DFT results

When In4Pd2Y3 in P-6, No. 174 is calculated with r2SCAN, the bare Drude plasma energy is 3.10 eV, the lowest bare plasma energy over all polarisations is 1.83 eV, the lowest plasmon energy is 12.72 eV, the percentage of solar radiation absorbed by an opaque slab is 44 %, the visible light transmittance of a 10 nm film is 22 % and the width of the energy range where the principal components of Re ε differ in sign is 0.14 eV.

We ran r2SCAN on Ti2Zn in Cmcm and found that its bare Drude plasma energy is 2.88 eV, its lowest bare plasma energy over all polarisations is 1.44 eV, its lowest plasmon energy is 15.71 eV, its percentage of solar radiation absorbed by an opaque slab is 43 %, its visible light transmittance of a 10 nm film is 20 % and its width of the energy range where the principal components of Re ε differ in sign is 0.00 eV.